Compound  Space group  System  Functional  Remark  Result
amorphous Ga-Zn oxide (Ga:Zn = 1:2)  -  Zn atom (neighbours O at 1.91, 1.92 and 1.95 Å; H at 1.66 Å; nearest metal Zn at 2.81 Å; 1.66 Å from the defect) at an O vacancy holding two H (charge 0; as two H on metals; the missing O was bonded to 2 Ga and 1 Zn; nearest metals Ga at 1.8 Å, Zn at 2.0 Å, Zn at 2.5 Å, Zn at 2.6 Å and Zn at 3.5 Å)  r²SCAN ΔSCF  not checked against measurements; a learned potential made the glass; includes a lasting rearrangement of the glass  core-level Zn 2p binding-energy shift (relative to its element's mean in the defect-free film) -0.30 eV
InGaZnO4 with an amorphous structure  -  Zn atom (neighbours O at 1.88, 1.88 and 1.89 Å; nearest metal Zn at 3.07 Å; 2.21 Å from the defect) at an O vacancy (charge +2; the missing O was bonded to 2 In and 2 Zn; nearest metals Zn at 2.2 Å, In at 2.3 Å, In at 2.4 Å, Zn at 2.5 Å and Zn at 3.4 Å)  HSE06 ΔSCF on r²SCAN geometries  not checked against measurements; a learned potential made the glass; without the cell's charged background, about 0.2 eV higher per unit of positive charge  core-level Zn 2p binding-energy shift (relative to its element's mean in the defect-free film) 0.50 eV
amorphous InGaZnO_x (In/Ga/Zn molar ratio 1/1/4)  -  Zn atom (neighbours O at 1.92, 1.99, 2.06 and 2.16 Å; nearest metal Ga at 2.88 Å; 2.24 Å from the defect) at an O vacancy (charge +2; the missing O was bonded to 1 Ga and 3 Zn; nearest metals Zn at 2.2 Å, Zn at 2.4 Å, Ga at 2.4 Å, Zn at 2.6 Å and Ga at 3.1 Å)  r²SCAN ΔSCF  not checked against measurements; a learned potential made the glass; without the cell's charged background, about 0.2 eV higher per unit of positive charge  core-level Zn 2p binding-energy shift (relative to its element's mean in the defect-free film) 0.70 eV
amorphous Ga-Zn-O with Ga:Zn = 1:5  -  Zn atom (neighbours O at 1.97, 2.03 and 2.30 Å; H at 1.56 Å; nearest metal Zn at 2.70 Å; 1.56 Å from the defect) at interstitial H (charge -1; as H on metal; nearest metals Zn at 1.6 Å, Zn at 2.7 Å, Zn at 2.8 Å, Zn at 3.0 Å and Zn at 3.2 Å)  HSE06 ΔSCF on r²SCAN geometries  not checked against measurements; a learned potential made the glass; usually not the lowest form at this charge; includes a lasting rearrangement of the glass; without the cell's charged background, about 0.2 eV higher per unit of positive charge  core-level Zn 2p binding-energy shift (relative to its element's mean in the defect-free film) 0.30 eV
amorphous In-Zn-O with In:Zn = 1:3  -  Zn atom (neighbours O at 1.89, 1.90 and 2.33 Å; H at 1.66 Å; nearest metal Zn at 2.60 Å; 1.66 Å from the defect) at an O vacancy holding one H (charge -1; as H on metal; the missing O was bonded to 1 In and 3 Zn; nearest metals Zn at 1.9 Å, Zn at 2.0 Å, Zn at 2.1 Å, In at 2.1 Å and Zn at 3.0 Å)  LAK ΔSCF on r²SCAN geometries  not checked against measurements; a learned potential made the glass; it may ionize in a larger cell; metals trap two of the electrons, and in HSE06 such forms are almost never as stable as charge +1; without the cell's charged background, about 0.2 eV higher per unit of positive charge  core-level Zn 2p binding-energy shift (relative to its element's mean in the defect-free film) 0.58 eV
amorphous InGaZnO_x (In/Ga/Zn molar ratio 1/3/2)  -  Zn atom (neighbours O at 1.90, 2.09, 2.11 and 2.43 Å; H at 1.67 Å; nearest metal In at 2.94 Å; 1.67 Å from the defect) at an O vacancy holding one H (charge -1; as H on metal; the missing O was bonded to 1 In and 2 Ga; nearest metals Ga at 1.5 Å, Ga at 1.7 Å, In at 2.7 Å, Zn at 3.1 Å and In at 3.5 Å)  r²SCAN ΔSCF  not checked against measurements; a learned potential made the glass; metals trap two of the electrons, and in HSE06 such forms are almost never as stable as charge +1; without the cell's charged background, about 0.2 eV higher per unit of positive charge  core-level Zn 2p binding-energy shift (relative to its element's mean in the defect-free film) 0.09 eV
amorphous In-Ga-Zn oxide (In:Ga:Zn = 1:1:2)  -  Zn atom (neighbours O at 2.04, 2.05, 2.17, 2.27 and 2.39 Å; H at 1.82 Å; nearest metal In at 3.10 Å; 1.82 Å from the defect) at interstitial H (charge -1; as H on metal; nearest metals Zn at 1.8 Å, In at 1.9 Å, Zn at 2.9 Å, Ga at 3.0 Å and Zn at 3.2 Å)  LAK ΔSCF on r²SCAN geometries  not checked against measurements; a learned potential made the glass; usually not the lowest form at this charge; without the cell's charged background, about 0.2 eV higher per unit of positive charge  core-level Zn 2p binding-energy shift (relative to its element's mean in the defect-free film) -0.17 eV
amorphous InGaZnO_x (In/Ga/Zn molar ratio 2/2/1)  -  Zn atom (neighbours O at 1.96, 2.01, 2.02, 2.15 and 2.23 Å; nearest metal Ga at 2.89 Å), defect-free, quenched sample 3  LAK ΔSCF on r²SCAN geometries  not checked against measurements; a learned potential made the glass  core-level Zn 2p binding-energy shift (relative to its element's mean in the defect-free film) 0.03 eV
amorphous In-Zn oxide (In:Zn = 1:2)  -  Zn atom (neighbours O at 1.93, 1.95, 1.96 and 2.05 Å; nearest metal Zn at 3.02 Å; 2.3 Å from the defect) at interstitial H (charge +1; as a hydroxyl; nearest metals Zn at 2.3 Å, In at 2.6 Å, In at 2.8 Å, In at 2.9 Å and Zn at 3.2 Å)  r²SCAN ΔSCF  not checked against measurements; a learned potential made the glass; without the cell's charged background, about 0.2 eV higher per unit of positive charge  core-level Zn 2p binding-energy shift (relative to its element's mean in the defect-free film) 0.00 eV
amorphous In-Ga-Zn oxide (In:Ga:Zn = 1:2:1)  -  Zn atom (neighbours O at 1.93, 1.95, 1.97 and 2.05 Å; nearest metal Ga at 2.99 Å), defect-free, quenched sample 3  LAK ΔSCF on r²SCAN geometries  not checked against measurements; a learned potential made the glass  core-level Zn 2p binding-energy shift (relative to its element's mean in the defect-free film) 0.00 eV
amorphous In-Ga-Zn oxide (In:Ga:Zn = 2:1:1)  -  metal atom (of those within 4 Å) whose 1s level changes most at an O vacancy (charge +2)  r²SCAN ΔSCF  not checked against measurements; a learned potential made the glass; without the cell's charged background, about 0.2 eV higher per unit of positive charge; some sites aren't minima in HSE06; most sites include a lasting rearrangement of the glass  core-level Zn 2p binding-energy shift (relative to its element's mean in the defect-free film, mean over 9 sites where that is Zn) 0.31 eV; core-level Zn 2p binding-energy shift (relative to its element's mean in the defect-free film, lowest of 9 sites where that is Zn) 0.12 eV; core-level Zn 2p binding-energy shift (relative to its element's mean in the defect-free film, highest of 9 sites where that is Zn) 0.56 eV
wurtzite ZnO  P63mc, No. 186  Ga_Zn, charge +1, atom: Zn with 4 O at 1.95 to 2.03 Å, 3.3 Å from the defect  PBEsol ΔSCF on r²SCAN geometries  such values missed their lab check, which had only other elements  core-level Zn 2p binding-energy shift (relative to the perfect crystal) 0.51 eV
amorphous InGaZnO_x (In/Ga/Zn molar ratio 3/1/2)  -  Zn atom (neighbours O at 1.91, 1.94, 1.98 and 2.08 Å; nearest metal Ga at 2.88 Å), defect-free, quenched sample 6  LAK ΔSCF on r²SCAN geometries  not checked against measurements; a learned potential made the glass  core-level Zn 2p binding-energy shift (relative to its element's mean in the defect-free film) -0.29 eV
amorphous In-Ga-Zn oxide (In:Ga:Zn = 2:1:3)  -  Zn atom (neighbours O at 2.00, 2.01 and 2.08 Å; H at 1.58 Å; nearest metal Zn at 3.08 Å; 1.58 Å from the defect) at interstitial H (charge -1; as H on metal; nearest metals Zn at 1.6 Å, Zn at 1.9 Å, Zn at 2.8 Å, Zn at 3.0 Å and In at 3.1 Å)  r²SCAN ΔSCF  not checked against measurements; a learned potential made the glass; the structure isn't a minimum in HSE06; usually not the lowest form at this charge; without the cell's charged background, about 0.2 eV higher per unit of positive charge  core-level Zn 2p binding-energy shift (relative to its element's mean in the defect-free film) 0.64 eV